Calculations on W_Ta in Ta (tantalum metal) in No. 229 (1-in-32 replacement) with PET-MAD-S 1.6 (machine-learned potential) yield a substitution energy E_sub of -0.16 eV.
Calculations on S substituting for Se (site 4 of 4) in In3GaSe4 in P3m1 (1 in 16) with r²SCAN+D3(BJ) (remark: doubtful: it includes the strain energy of another functional's geometry) yield a substitution energy E_sub of -0.18 eV.
Calculations on B_Si (site 7 of 8) in SiGe in No. 4 (1-in-16 replacement) with r²SCAN+rVV10+SOC (remark: doubtful: it includes the strain energy of another functional's geometry) yield a substitution energy E_sub of 0.82 eV.
With r²SCAN, we obtain for Sb_W in W2MoN3 in No. 187 (1-in-8 replacement) a substitution energy E_sub of -0.10 eV.
Calculations on Zn_Al (site 3 of 5) in GaAl5As4Sb2 in No. 1 (1-in-10 replacement) with GGA-PBE (remark: doubtful: it includes the strain energy of another functional's geometry) yield a substitution energy E_sub of 0.96 eV.
With GGA-PBEsol, we obtain for Cl_Te (site 2 of 5) in SnGeSb2Te5 in No. 8 (1-in-20 replacement) (remark: doubtful: it includes the strain energy of another functional's geometry) a substitution energy E_sub of -1.01 eV.
Calculations on In substituting for Sn in SnSi3Ge4 in R3m (1 in 4) with PET-OMAD-S (machine-learned potential) yield a substitution energy E_sub of 0.29 eV.
With LDA, we obtain for Sb_As (site 2 of 3) in Ga4AlP2As3 in No. 8 (1-in-9 replacement) a substitution energy E_sub of 0.70 eV.
With PET-MAD-S 1.6+D3(BJ) (machine-learned potential), we obtain for Nb_W (next to 1 Se and 5 Te) in WSeTe in No. 8 (1-in-8 replacement) a substitution energy E_sub of -1.45 eV.
With GGA-PBE, we obtain for P_S in Li2S (lithium sulphide) in No. 71 (doped at 1 in 8, biaxially strained by +3.6% in the (110) plane) a substitution energy E_sub of 3.29 eV.
With MACE-MPA-0 (machine-learned potential), we obtain for P_S (site 1 of 2) in Ge6S2SeTe3 in No. 1 (1-in-4 replacement) (remark: doubtful) a substitution energy E_sub of 0.66 eV.
With GGA-PBE, we obtain for Sn substituting for Al in AlGaH6 in Imma (1 in 4) a substitution energy E_sub of 2.16 eV.
Calculations on F_O (site 1 of 9) in La5YO9 in No. 8 (1-in-18 replacement) with r²SCAN (remark: doubtful: it includes the strain energy of another functional's geometry) yield a substitution energy E_sub of 0.61 eV.
With PET-OMat-S (machine-learned potential), we obtain for Sb_Ge (site 1 of 3) in Ge3Si7 in No. 8 (1-in-9 replacement) a substitution energy E_sub of 0.88 eV.
With PET-OMAD-S (machine-learned potential), we obtain for Sc_Ta in a sheet of TaS2 (tantalum(IV) sulfide) (at an equibiaxial in-plane strain of +4%, 1 of every 12 replaced) a substitution energy E_sub of -0.96 eV.
With r²SCAN, we obtain for Mg substituting for Sn (site 2 of 4) in Sn5GeSi10 in P2 (1 in 10) a substitution energy E_sub of 1.11 eV.
With LDA, we obtain for Ge substituting for Si in fluorite-type CoSi2 in Fm-3m (1 in 16) (remark: doubtful: it includes the strain energy of another functional's geometry) a substitution energy E_sub of 0.82 eV.
With GGA-PBEsol, we obtain for Fe_Co in CoNi3Si4 in No. 6 ((100) biaxial strain ε_∥ = +2% (ordered-cell indexing), 1 of 4 sublattice sites) a substitution energy E_sub of 0.30 eV.
With PET-OMat-S (machine-learned potential), we obtain for Bi substituting for Ge in Si2CGe in P3m1 (1 in 9) a substitution energy E_sub of 2.55 eV.
Calculations on Hg substituting for Al (site 4 of 5) in In3Al5P8 in Cm (1 in 10) with GGA-PBEsol yield a substitution energy E_sub of 2.10 eV.
With MACE-MPA-0 (machine-learned potential), we obtain for Ge_Be (site 5 of 10) in Be24HfMn in No. 12 (1-in-24 replacement) a substitution energy E_sub of 1.06 eV.
Calculations on As substituting for Se in InGaSSe in R3m (1 in 7) with LDA (remark: doubtful: it includes the strain energy of another functional's geometry) yield a substitution energy E_sub of 1.35 eV.
With PET-OMat-S+D3(BJ) (machine-learned potential), we obtain for P_S in molybdenite (molybdenum disulphide) in No. 194 (doped at 1 in 16, biaxially strained by +1% in the (0001) plane) a substitution energy E_sub of 1.53 eV.
Calculations on S substituting for Te in C2As2Te in P-3m1 (1 in 7) with LDA (remark: doubtful: it includes the strain energy of another functional's geometry) yield a substitution energy E_sub of -0.82 eV.
With AM05, we obtain for Pd_Ru in RuNiAl4 in No. 166 (1-in-4 replacement) (remark: doubtful: it includes the strain energy of another functional's geometry) a substitution energy E_sub of -1.18 eV.
Calculations on Ge_C in 2H-silicon carbide (1-in-18 replacement) with GGA-PBE (remark: doubtful: it includes the strain energy of another functional's geometry) yield a substitution energy E_sub of 4.46 eV.
Calculations on Al_Ge in GeSc2Te4 in No. 119 (1-in-5 replacement) with LDA (remark: doubtful: it includes the strain energy of another functional's geometry) yield a substitution energy E_sub of -0.17 eV.
With GGA-PBE, we obtain for As_O (site 1 of 3) in WIr3O8 in No. 65 (1-in-16 replacement) (remark: doubtful) a substitution energy E_sub of 3.08 eV.
Calculations on Zn_Ga (site 3 of 4) in InGa4Sb5 in No. 8 (1-in-12 replacement) with GGA-PBEsol (remark: doubtful) yield a substitution energy E_sub of 0.28 eV.
With PET-OMat-S+D3(BJ) (machine-learned potential), we obtain for Zr_Hf (4-fold site) in Hf3TiO8 in No. 42 (1-in-6 replacement) a substitution energy E_sub of 0.28 eV.
Calculations on Bi_Sn in SnSi5Ge6 in No. 156 (1-in-4 replacement) with r²SCAN+rVV10 (remark: doubtful: it includes the strain energy of another functional's geometry) yield a substitution energy E_sub of 1.06 eV.
With PET-OMat-S (machine-learned potential), we obtain for Al_W (site 2 of 2) in W2MoVS8 in No. 25 (1-in-4 replacement) (remark: doubtful: it includes the strain energy of another functional's geometry) a substitution energy E_sub of 2.15 eV.